ωB97X-D3(BJ) run on the transition state of the gas-phase ligand exchange PtHCl(CO)2 + SiH4 → PtH2(CO)2 + SiH3Cl, singlet path, step 2 of 2 finished: scissile Pt–Cl bond distance = 2.43 Å, Mayer bond order for the platinum–chlorine bond that undergoes cleavage in the reaction = 0.35, scissile Si–H bond distance = 3.48 Å, Mayer bond order for the silicon–hydrogen bond that undergoes cleavage in the reaction = 0.00, platinum–hydrogen distance for the bond that the reaction forms = 1.56 Å, MBO of the Pt–H bond that forms in the reaction = 0.89
ωB97X-D3(BJ) run on TS for gas-phase protolytic ligand exchange between PtCl₂(CO)₂ and CH₃C(O)OH forming Pt(CH₃C(O)O)Cl(CO)₂ with release of HCl, singlet PES, step 1/2 finished: scissile Pt–Cl bond distance = 2.68 Å, Mayer bond order for the platinum–chlorine bond that undergoes cleavage in the reaction = 0.36, scissile H–O bond distance = 1.03 Å, Mayer bond order for the hydrogen–oxygen bond that undergoes cleavage in the reaction = 0.76, platinum–oxygen distance for the bond that the reaction forms = 2.14 Å, MBO of the Pt–O bond that forms in the reaction = 0.34
ωB97X-D3(BJ) run on gas-phase abstraction pathway from PtCl₂(CO)₂ + GeH₃ to PtCl(CO)₂ + GeH₃Cl finished: distance between the Pt and Cl atoms of the reacting bond in the first reactant = 2.28 Å, Pt-Cl Mayer BO (reacting bond, reactant 1) = 0.81, q(Pt) (Hirshfeld, reactant 1) = 0.33 e